Q: What does hybrid DFT (HSE06) give for neutral Vac_Sr in SrMg₂ScAu₄ [#166] (32 atoms per supercell, pure elements as reference) (remark: doubtful: it includes the strain energy of another functional's geometry)?
A: The E_f is 3.13 eV.

Q: What does OFR2 give for neutral Seᵢ in ZrTi₃C₂Se₂ [#156] (32 atoms per supercell, pure elements as reference) (remark: doubtful: it includes the strain energy of another functional's geometry)?
A: The E_f is 5.87 eV.

Q: What does hybrid DFT (HSE06) give for neutral Vac_Sb (site 2 of 2) in In₂Al₅As₅Sb₂ [#8] (42 atoms per supercell, pure elements as reference) (remark: doubtful: it includes the strain energy of another functional's geometry)?
A: The E_f is 3.65 eV.

Q: What does DFT (LDA) give for a neutral In-on-As antisite (site 3 of 8) in In5Al3As8 [Pm] (32-atom cell, from the pure elements) (remark: doubtful: it includes the strain energy of another functional's geometry)?
A: The E_f is 2.23 eV.

Q: What does hybrid DFT (HSE06) give for a neutral Al vacancy (next to 4 N) in Al5N4As [Cm] (30-atom cell, from the pure elements) (remark: doubtful: it includes the strain energy of another functional's geometry)?
A: The E_f is 6.16 eV.

Q: What does DFT (LDA) give for a neutral Ga-on-P antisite (site 7 of 7) in In3Ga4P7 [R3m] (42-atom cell, from the pure elements) (remark: doubtful: it includes the strain energy of another functional's geometry)?
A: The E_f is 2.02 eV.

Task: estimate the DFT (LDA) result for neutral Ni_Ag in Ni₃AgAl₄ [#123] (32 atoms per supercell, pure elements as reference) (remark: doubtful: it includes the strain energy of another functional's geometry).
Answer: E_f -0.34 eV

Task: estimate the r2SCAN+D3(BJ)-ATM result for neutral Vac_S (next to 2 Ba and 4 Sr) in ordered Ba₀.₂₅Sr₀.₇₅S [#65] (48 atoms per supercell, pure elements as reference).
Answer: E_f 5.54 eV

Q: What does optB88-vdW give for neutral Se_W (site 1 of 2) in Ta₂W₂S₃Se₅ [#156] (48 atoms per supercell, pure elements as reference) (remark: doubtful: it includes the strain energy of another functional's geometry)?
A: The E_f is 5.08 eV.

Task: estimate the DFT (PBEsol) result for neutral Vac_Mn (next to 6 Co and 2 Ni) in Mn₆Co₅Ni [#71] (24 atoms per supercell, pure elements as reference).
Answer: E_f 2.19 eV

Task: estimate the DFT (PBEsol) result for neutral Vac_Sc in ordered Sc₀.₄Al₀.₆N [#44] (50 atoms per supercell, pure elements as reference) (remark: doubtful).
Answer: E_f 9.41 eV

Task: estimate the DFT (r2SCAN) result for a neutral Nb vacancy (site 2 of 5) in TiNb14Al [P4/mmm] (32-atom cell, from the pure elements).
Answer: E_f 1.99 eV

Q: What does DFT (LDA) give for neutral Ga_Al in InGaAl₂P₄ [#121] (40 atoms per supercell, pure elements as reference) (remark: doubtful: it includes the strain energy of another functional's geometry)?
A: The E_f is 0.46 eV.

Q: What does DFT (r2SCAN) give for neutral Vac_Cs in ordered Cs₀.₅Li₀.₅I [#71] (32 atoms per supercell, pure elements as reference)?
A: The E_f is 4.65 eV.

Q: What does GAM give for neutral Vac_Co (site 1 of 3) in Ti₂CoCu [#99] (48 atoms per supercell, pure elements as reference) (remark: doubtful: it includes the strain energy of another functional's geometry)?
A: The E_f is 2.48 eV.

Task: estimate the DFT (LDA) result for a neutral Si-on-Co antisite (next to 3 Ge, 8 Ni and 2 Si) in Co2Ni6SiGe3 [Pm] (24-atom cell, from the pure elements) (remark: doubtful: it includes the strain energy of another functional's geometry).
Answer: E_f 1.16 eV